Calculations on the S_N-Zr_Al associate in w-aluminum nitride (charge +1, spin 1/2, about Cs symmetry, nucleus: N with 3 Al at 1.85 to 1.87 Å and 1 Zr at 2.13 Å, 2.13 Å from the atom with the most spin) with r2SCAN on HSE06 geometries (remark: in a test radical the isotropic part was over 25% off the all-electron value) yield an isotropic part of the nitrogen-14 hyperfine tensor of 1.60 MHz and a dipolar hyperfine coupling T of ¹⁴N (A∥ = A_iso + 2T) of 2.22 MHz.